Simulation summary

compound & space group & system & theory & result & observed \\
\hline
orthorhombic lithium fluoride (LiF) & Pnma, #62 & - & r2SCAN meta-GGA & shear modulus of elasticity 18 GPa; Young's modulus 47 GPa & LiF (Fm-3m): shear modulus 45 GPa; LiF (cubic, Fm-3m): Young's modulus 116 GPa (polycrystal, 293 K) \\
hexagonal thulium vanadium boride (TmV$_{17}$B$_{36}$) & P6/mmm, #191 & (10-13)-oriented surface & r2SCAN meta-GGA & surface energy 2.7 J/m^2 & - \\
BiAsO4 & I41/a & - & HSE06 hybrid DFT & calculated band gap 4.4 eV & - \\
orthorhombic CuGeSiO$_{5}$ & Pnma, #62 & - & r2SCAN+U+rVV10 & maximum magnetic moment on an individual atom 0.74 Bohr magnetons; J$_{s}$ 0.00 T; energetic preference for ferromagnetism over the lowest-lying alternative ordering -2 meV per magnetic atom & - \\
Y3AgO6 & P-1 & - & r2SCAN meta-GGA & shear modulus of elasticity 68 GPa; Young's modulus 177 GPa & - \\
tetragonal actinium copper antimonide (AcCuSb$_{2}$) & I4/mmm, #139 & (103)-oriented surface & DFT (PBEsol) & surface energy 0.9 J/m^2 & - \\
orthorhombic hafnium tantalum nitride (HfTaN$_{3}$) & Ibca, #73 & $\mathrm{V_{N}}^{0}$, N-rich & r2SCAN meta-GGA & E$_{f}$ 2.8 eV & - \\
monoclinic lead uranium oxide (Pb$_{2}$UO$_{5}$) & C2/c, #15 & - & HSE06+D3 & calculated E$_{g}$^SOC 2.90 eV; decomposition energy ΔE$_{d}$ (compound minus competing phases) 18 meV atom⁻¹ & - \\
tetragonal LiLa$_{2}$CuO$_{2}$Se$_{2}$ & P4/nmm, #129 & - & r2SCAN meta-GGA & shear modulus of elasticity 35 GPa; Young's modulus 91 GPa & - \\
orthorhombic rubidium zinc oxide (Rb$_{2}$ZnO$_{2}$) & Ibam, #72 & - & r2SCAN meta-GGA & calculated band gap 2.6 eV & - \\
rhombohedral ZnAlAsS & R3m, #160 & - & r2SCAN meta-GGA & net magnetization 0.0 μ_B/atom & - \\
orthorhombic lithium aluminum carbide (LiAlC) & Fddd, #70 & - & r2SCAN meta-GGA & ε$_{∞}$ (r2SCAN) 6.73 & - \\
tetragonal Na$_{2}$Ta$_{3}$Ru$_{8}$In$_{2}$Sn$_{5}$ & P4/mmm, #123 & - & r2SCAN+rVV10 & incompressibility 117 GPa & - \\
tetragonal KSr$_{2}$Hf$_{2}$TiON$_{5}$ & P4/nmm, #129 & - & r2SCAN meta-GGA & shear modulus of elasticity 43 GPa; Young's modulus 114 GPa & - \\
tetragonal Cu$_{4}$InGa$_{11}$As$_{8}$S$_{8}$ & P-4m2, #115 & - & r2SCAN meta-GGA & net magnetization 0.0 μ_B/atom & - \\
rhombohedral magnesium aluminum telluride (MgAl$_{2}$Te$_{4}$) & R-3m, #166 & - & HSE06+D3 & calculated smallest direct band-gap energy E$_{g}$,dir 1.67 eV; calculated E$_{g}$^SOC 1.07 eV; calculated density 4.77 g/cm3; decomposition energy ΔE$_{d}$ (compound minus competing phases) 24 meV atom⁻¹ & - \\